First-principles data

With HSE, we obtain for intermetallic SrAu3Ga2 [P6/mmm] an average volume per atom of 20.8 Å3/atom.

With B1WC, we obtain for BaP (barium phosphide) [Immm] a computed direct band gap of 1.232 eV.

Calculations on Al5P4As [Imm2] (at 8 GPa) with r²SCAN yield an a of 3.799 Å, a b of 18.99 Å, a c of 5.369 Å, a crystal density of 2.861 g/cc, a mean nearest-neighbour (NN) spacing of 2.316 Å and a minimum distance from Al to its nearest neighbors of 2.309 Å.

With MACE-MPA-0 (machine-learned potential), we obtain for Cd3SnTe4 [R-3m] (on the lattice of Pb3SnTe4) (remark: without LO-TO splitting) an ω_max(Γ) of 84 cm-1.

With r²SCAN, we obtain for In4PAs3 [Pm] an isotropic shear modulus μ (Hill approximation) of 29.86 GPa, an E_VRH of 76.82 GPa, a Hill-averaged Poisson ratio of 0.286, a Vickers hardness (empirical model) of 4.509 GPa and an isotropic aggregate VP of 4.321 km s⁻¹.

With GGA-PBEsol, we obtain for HgZnSSe [P3m1] (+1% biaxial strain in the (0001) plane) an average volume per atom of 24.0 Å3/atom.

Calculations on L12 PtNi3 [Pm-3m] with DFT-LDA yield a density of electronic states g(E) within roughly 0.2 eV on either side of the Fermi level of 1.688 states/eV per atom, a Fermi velocity averaged over the Fermi surface of 2.501 10⁵ m/s, a spin polarization around the Fermi energy of -52.25 % and a max. atomic spin moment ms of 0.605 μ_B.

Calculations on AlB2-type TaB2 [P6/mmm] (-1% uniaxial strain along [11-20]) with PET-MAD-S 1.6 (machine-learned potential) yield an energy relative to the unstrained structure of 1.291 meV per atom and a tension-positive uniaxial stress of -4.484 GPa.

Calculations on intermetallic Y2CoSn3 [Cm] with HSE yield a computed band-gap energy of 0.00 eV.

Calculations on Ru2GaGe [Fm-3m] with GGA-PBEsol yield a density of electronic states g(E) within roughly 0.2 eV on either side of the Fermi level of 0.570 states/eV per atom and a Fermi velocity averaged over the Fermi surface of 5.054 10⁵ m/s.

Calculations on intermetallic Ti2HfBi [P4/mmm] with GGA-PBEsol (remark: without LO-TO splitting) yield an ω_max(Γ) of 217 cm-1.

Calculations on Sn3GeO8 [Pmmm] with PET-OMat-S (machine-learned potential) yield a directionally averaged lattice thermal conductivity κL at 300 K of 16.17 W/(m·K) and an average κL at 300 K (isotopically pure) of 16.66 W/(m·K).

Calculations on Si2TiS3Se3 [P3m1] with HSE06+D3(BJ) yield a computed band-gap energy of 0.00 eV.

Calculations on HfZrNbN3 (hafnium zirconium niobium nitride) [P6_3mc] with HSE yield a density of electronic states g(E) within roughly 0.4 eV on either side of the Fermi level of 0.146 states/eV per atom.

Calculations on Ti3RuCN3 [R3m] with PET-MAD-S 1.6 (machine-learned potential) (remark: doubtful: the cell is unstable against strain in DFT) yield a C11 of 448.6 GPa, a C12 of 174.2 GPa, a C13 of 111.8 GPa, a C33 of 281.0 GPa and a C44 of -4.49 GPa.

With GGA-PBEsol, we obtain for Cu2CdSnSeTe3 [Cm] (+3% uniaxial strain along [010]) a density of electronic states g(E) within roughly 0.2 eV on either side of the Fermi level of 0.053 states/eV per atom, an energy relative to the unstrained structure of 4.345 meV per atom and a tension-positive uniaxial stress of 1.661 GPa.